Formula	Symmetry	System	Functional	Remark	Result
the gas-phase ion-pair formation e⁻ + Si(SiMe3)Cl3 → SiCl3⁻ + SiMe3⁺ + e⁻	-	-	ωB97M-V//ωB97X-D3(BJ)	not checked against measurements	thermochemical threshold Eth(0 K) 6.69 eV
decomposition CHOH* → HCO* + H* over MnP-structured RhSi (011), Si termination, axes b < a < c	-	-	RPBE//rev-vdW-DF2	not checked against measurements	ΔE_rxn (species adsorbed separately) -0.35 eV
gas-phase reaction InCl2(OtBu) → InCl2 + OtBu	-	-	PBE0-D3(BJ)	not checked against measurements	ΔH_diss(298 K) of the bond 275.9 kJ mol⁻¹; entropy of reaction at 298 K and 1 bar 184 J/(mol K)
alpha-Al2O3	R-3c, rhombohedral	substitutional Ir impurity at the Al site, in its lowest form at each charge	HSE	the supercell may bias an open shell's anisotropy; not checked against measurements	min eig(Pij), elastic dipole tensor, q = +1, EF − E_VBM = 0 (positive for expansion) 8.0 eV; median eigenvalue of Pij for q = +1 and EF = Ev (positive = lattice expansion) 8.0 eV; maximum principal elastic dipole, charge +1, EF − E_VBM = 0 (positive for expansion) 15.4 eV
wurtzite CoO(0001) with 5.7 bridging OH per nm² (a model of cobalt's native oxide)	-	reaction O-H* + Ru(tmm)(CO)3 → O-Ru(CO)3(tmm·H)* (Ru(tmm)(CO)3 = tricarbonyl(trimethylenemethane)ruthenium) at a full inhibitor layer of acetylacetone (enol) (bound by Hacac + OH* → C5H7O2* + H2O; 2.8 per nm²), 1.40 nm² cell	r2SCAN+rVV10	not checked against measurements; other bonds change too	adsorbed-product state energy with respect to the isolated reactants -0.14 eV
Cu	Fm-3m, cubic	cleavage along a (100) plane doped with Sn at Cu sites, 3.92 Sn per nm² or 1 per 4 primitive cells of the plane, neutral cell, cut between atomic planes 1.79 Å apart	r²SCAN	not checked against measurements	relaxed cleavage energy (sum over both faces) 2.53 J m-2
β-Si3N4	-	Ta at an interstitial site, charge +2, spin 3/2, about S6 symmetry	PBEsol on HSE06 geometries	-	sum of N atomic spin populations 0.59 electrons; sum of Si atomic spin populations 0.28 electrons; sum of Ta atomic spin populations 2.12 electrons
initially bare rutile TiO2(110), after replacing 0.9 O per nm² by 2 Br each	-	1.15 nm² cell	r2SCAN+rVV10	a rebuilt layer, which a real surface needn't reach; sensitive to the slab's thickness	initial-state mean Bader charge of the surface titanium atoms that go on to bond 1 added Br 2.33 e; Q_Bader (mean, after modification) of surface Ti bonded to 1 added Br 2.29 e; mean Ti–O back-bond length before modification, for back bonds that stay intact, surface Ti bonded to 1 of the added Br 1.991 Å; mean bond distance from surface Ti carrying 1 added Br to its back-bonded O neighbors, intact bonds, after modification 1.953 Å
slab model of the monoclinic Hf0.5Zr0.5O2 (100) surface (P21/c, free-standing, 6 cation layers)	-	Hf and Zr in alternate planes, with 2 × (O replaced by 2 F) on each face per 27 Å² cell	PBEsol on r2SCAN+rVV10 geometries	not checked against measurements	surface energy γ (mean of both faces, relative to the crystal and free HF and H2O at 0 K) -0.8 J m-2; energy with respect to the bulk monoclinic (P21/c) phase and isolated HF and H2O molecules at 0 K -216.7 meV per cation; ΔE_rxn per O exchanged for 2 F (clean-slab reference, HF consumed, H2O formed, negative if favored) -2.103 eV; magnitude of the vacuum-level step across the film 0.00 eV
a free-standing (001) film of 6 cation layers cut from antipolar orthorhombic (Pbca) HfO2	-	indexed on a 10.0 × 5.2 × 5.0 Å cell, at +1.5% biaxial strain, bare	r2SCAN+rVV10	not checked against measurements; the k-mesh can miss a band edge	mean electron affinity χ of the two faces, referenced to the bulk conduction band minimum 2.63 eV
gaseous SiH(NMe2)	-	name: (dimethylamido)hydridosilicon	binary-encounter-Bethe (BEB) theory on Hartree-Fock orbitals with an ωB97M-V threshold	not checked against measurements	total electron-impact ionization cross section at 10 eV 0.476 Å²; total electron-impact ionization cross section at 12 eV 1.25 Å²; total electron-impact ionization cross section at 15 eV 2.44 Å²; total electron-impact ionization cross section at 20 eV 4.94 Å²; total electron-impact ionization cross section at 30 eV 8.49 Å²; total electron-impact ionization cross section at 50 eV 11.2 Å²
WCl5 on AlN(0001) where each top Al atom carries either NH2 (three in four) or NH3 (one in four)	-	coverage 1.00 per nm², intact	r2SCAN+rVV10	the slab has an unscreened polarization field; a bond of the surface opens	Bader charge on the adsorbate (net, positive for electron loss) -0.50 e; adsorbate-induced shift of the vacuum level 2.95 eV; absolute Hirshfeld spin moment of the adsorbate 1.02 μ_B
gaseous NiCl2(NMe3)	-	name: dichloro(trimethylamine)nickel	ωB97M-V without VV10//ωB97X-D3(BJ)	not checked against measurements	isotropic static electronic polarizability 15.2 Å^3
amorphous indium gallium zinc oxide with an atomic ratio of In:Ga:Zn = 2:3:1	-	O atom (bonded to 1 In, 1 Ga and 1 Zn; 3.35 Å from the defect) at an O vacancy holding two H (charge 0; as two H on metals; the missing O was bonded to 1 In and 2 Ga; nearest metals Ga at 1.8 Å, In at 2.1 Å, Ga at 2.5 Å, Zn at 3.3 Å and Ga at 3.4 Å)	r²SCAN	not checked against measurements; a learned potential made the glass; with the core hole its sign may differ	ΔEB(O 1s, initial state) with respect to the pristine-film O average -0.59 eV; initial-state O 1s core-level binding energy shift relative to the same atom in the defect-free structure -0.03 eV
wurtzite GaN	P63mc	K on Ga's site, in its lowest form at each charge	HSE	the spin is unsure; not checked against measurements	formation energy relative to the unstrained crystal at -1.5% hydrostatic volume strain, defect charge 0 287 meV; formation energy relative to the unstrained crystal at +1.5% hydrostatic volume strain, defect charge 0 -284 meV; change in defect formation energy at -2% biaxial strain in the (001) plane for charge state 0 579 meV; change in defect formation energy at +2% biaxial strain in the (001) plane for charge state 0 -621 meV; ΔE_form (-1% strain, uniaxial stress ∥ [100], q = 0, most stable orientation) 94 meV; ΔE_form (+1% strain, uniaxial stress ∥ [100], q = 0, most stable orientation) -112 meV
Ru	P6_3/mmc, hexagonal	O at an interstitial site, most stable site, O next to 4 Ru	r²SCAN	-	O vibrational energy ħω (lowest of three modes, frozen host lattice) 78 meV; O vibrational energy ħω (middle of three modes, frozen host lattice) 78 meV; ħω_max of the three O modes (fixed host) 94 meV
reactant complex (RC) for MoOCl4 + HOSiH2OSiH2OH → MoO(OSiH2OSiH2OH)Cl3 + HCl in the gas phase	-	singlet; path: proton relay through the neighboring OH; second reactant: a molecular model of a pair of neighbouring silanols; surface modeled: silica	ωB97X-D3(BJ)	-	ΔS with respect to the free reactants at 298 K and 1 bar -175.9 J/(mol K); Hirshfeld fragment charge (first reactant) -0.01 e
[Ge(OH)5]⁻ + HF = [GeF(OH)4]⁻ + H2O (aqueous)	-	-	DLPNO-CCSD(T)/CBS//B3LYP-D4 plus ωB97M-V/SMD solvation with no outer waters	not checked against measurements, and ωB97M-V/SMD's mean absolute error on binding constants is 8.1 log units	log K at 25 °C 9.8
SiC	P6_3mc, hexagonal	substitutional Sn on the Si site at the C core of the basal 30° Shockley partial dislocation, 4H polytype, Burgers vector 1/3⟨1-100⟩, line along ⟨11-20⟩, glide plane (0001), core structure: glide set, with its core atoms paired along the line, one defect per 12.3 Å of line	r²SCAN	-	nearest-neighbour distance of Sn in the bulk, charge state 0 2.09 Å; Löwdin charge of Sn in the bulk, charge state 0 1.09 e; V_rel in bulk (charge state 0) 9.6 Å^3
tetragonal HfO2 in P42/nmc with Gd at 12.5% and Ce at 6.25% of the cation sites and O vacancies at 3.12% of the O sites for charge neutrality	-	stress-free, one quasi-random Hf26Gd4Ce2O62 cell	r2SCAN+rVV10	the tetragonal cell is distorted, and is tetragonal only on average	effective coordination number of oxygen 3.4; average first-shell bond length of O 2.157 Å
amorphous indium gallium zinc oxide with an atomic ratio of In:Ga:Zn = 3:1:1	-	O atom (bonded to 2 In and 1 Ga; 3.03 Å from the defect) at interstitial H (charge -1; as a hydroxyl; nearest metals In at 2.6 Å, In at 2.6 Å, In at 3.2 Å, Ga at 3.3 Å and Zn at 3.7 Å)	r²SCAN	such values missed their lab check; a learned potential made the glass; metals trap two of the electrons, and in HSE06 such forms are almost never as stable as charge +1	C_Q (e²qQ/h) of ¹⁷O 5.39 MHz; quadrupolar asymmetry parameter ηQ 0.10
β-Ga2O3	C2/m	C on O's site, on the O site with 3 Ga neighbours at a mean 1.87 Å, net spin 1 μB at charge +1 and 0 μB at charge 0	DD-r2SCAN	one charge is never the lowest (negative U); the host also self-traps holes; such values missed their lab check	photoluminescence linewidth at 0 K for recombination of a valence-band hole with the defect in charge state 0 0.57 eV
diamond cubic Si	Fd-3m	C on Si's site next to interstitial Cl, charge -1, Cs but nearly C3v symmetry, atom: the defect's Cl, with 1 Si and 1 C as neighbours	r²SCAN	-	∠Si–Cl–C 177 degrees
bixbyite In2O3	-	substitutional Ca impurity at the In site, charge 0, spin 1/2, on the In site with 6 O at a mean 2.18 Å, about C1 symmetry, nucleus: In with 6 O at 2.12 to 2.24 Å, 2.23 Å from the atom with the most spin	r2SCAN on HSE06 geometries	a lower, rearranged state exists	quadrupolar coupling constant CQ of ¹¹⁵In 163 MHz; spin-up minus spin-down electron count in the atom's Voronoi cell -0.006 electrons
pristine Ru(0001) compared with an amorphous Si3N4 surface carrying 4.3 NH2 and 4.3 NH groups per nm²	-	initial uptake of bis(ethylcyclopentadienyl)ruthenium after the inhibitor benzaldehyde (100 Pa; a layer with a one-molecule gap in each cell wherever it stays), precursor at 10 Pa	transition-state theory on rev-vdW-DF2//r2SCAN+rVV10 (no better than guessing on published processes)	this method missed its lab check on sticking probabilities; first steps on ideal surfaces, not a film's selectivity; one patch of a glass that a learned potential made; the slab has a lower form; this approach missed its lab check on selectivity; uptake on Ru(0001) may be too high; uptake on Si3N4 is rough	log10 of the relative uptake rate on Ru(0001) versus Si3N4 at 150 °C 24.2; log10 of the relative uptake rate on Ru(0001) versus Si3N4 at 250 °C 20.0; log10 of the relative uptake rate on Ru(0001) versus Si3N4 at 350 °C 16.9
amorphous SiO2 with 4.1 OH per nm²	-	band of the bend of OH bonded to Si (mixed with the Si-O stretch of OH bonded to Si; motion of the slab's own bonds; the 4th highest in wavenumber of 4 such; 3 modes per cell), 1.5 nm² cell	r2SCAN+rVV10	such values missed their lab check in r2SCAN+rVV10; one small patch, and a learned potential made the glass; less sure, as it couples to atoms that were held	intensity-weighted band center in the harmonic approximation 857 1/cm
Ca,W-codoped polar orthorhombic Hf0.5Zr0.5O2 (Pca2₁) with 6.25% Ca and 6.25% W on the cation sites	-	stress-free, one quasi-random Hf14Zr14Ca2W2O64 cell	DFT-LDA	not checked against measurements	theoretical band gap (counting any defect levels) 2.5 eV
pristine W(110) compared with an amorphous Si3N4 surface carrying 4.3 NH2 and 4.3 NH groups per nm²	-	initial uptake of MoCl5 after the inhibitor benzenethiol (100 Pa; a full layer wherever it stays), precursor at 10 Pa	transition-state theory on optB88-vdW//r2SCAN+rVV10 (no better than guessing on published processes)	r2SCAN+rVV10 missed its lab check on sticking probabilities; first steps on ideal surfaces, not a film's selectivity; one patch of a glass that a learned potential made; the slab has a lower form; this approach missed its lab check on selectivity; uptake on Si3N4 may be too high; uptake on W(110) is rough	log10 of the relative uptake rate on W(110) versus Si3N4 at 250 °C -0.2
amorphous indium gallium zinc oxide with an atomic ratio of In:Ga:Zn = 3:2:1	-	O atom (neighbours In at 2.13 Å (which has 4 O), In at 2.25 Å (5 O), In at 2.27 Å (5 O), In at 2.39 Å (6 O), In at 2.63 Å (4 O); 3.08 Å from the defect) at an O vacancy holding one H (charge -1; as H on metal; the missing O was bonded to 2 In and 1 Zn; nearest metals In at 2.0 Å, Zn at 2.3 Å, In at 2.5 Å, Ga at 2.8 Å and Ga at 3.4 Å)	LAK ΔSCF on r2SCAN geometries	not checked against measurements; a learned potential made the glass; it may ionize in a larger cell; metals trap two of the electrons, and in HSE06 such forms are almost never as stable as charge +1; without the cell's charged background, about 0.2 eV higher per unit of positive charge	ΔEB(O 1s) with respect to the pristine-film O average -0.67 eV
amorphous InGaZnO4	-	O atom (bonded to 1 In, 2 Ga and 1 Zn; 3.18 Å from the defect) at an O vacancy (charge 0; the missing O was bonded to 1 In and 3 Zn; nearest metals Zn at 1.7 Å, Zn at 1.9 Å, In at 2.0 Å, Zn at 2.5 Å and Ga at 3.5 Å)	r²SCAN	such values missed their lab check; a learned potential made the glass; it may ionize in a larger cell	C_Q (e²qQ/h) of ¹⁷O 1.46 MHz; quadrupolar asymmetry parameter ηQ 0.86
V_N near the Si2N2O/Si(001) interface	-	4.3 Å into the amorphous Si2N2O from interface 1, total charge +1, reaction: among the atoms of the N vacancy + H2, a step that breaks Si-Si and H-H and forms N-Si, Si-H, Si-H and Si-H	r²SCAN	one path at one site in one model; a more direct path may be much lower; the H2 is bound to the site; only H's modes are counted, with one too many at the saddle; not checked against measurements	change in forward barrier height due to zero-point energy, for hydrogen -0.012 eV; zero-point vibrational energy (ZPVE) correction to the forward barrier height, deuterium case -0.009 eV; zero-point shift of the backward barrier, protium -0.084 eV; ZPE correction to the reverse activation energy (D) -0.060 eV; zero-point energy of the products minus that of the reactants, with hydrogen 0.072 eV; ΔZPE of reaction for D 0.051 eV
third intermediate in the aqueous cleavage of the Si-O bond of SiF3-OSi(OH)3 (a cluster model of SiO2) by H2F3⁻	-	3 further explicit waters, etchant at 1 mol/L, associative path; at this point: adduct	B3LYP-D4/C-PCM	-	d(Si–O) for the bond to the leaving group 1.920 Å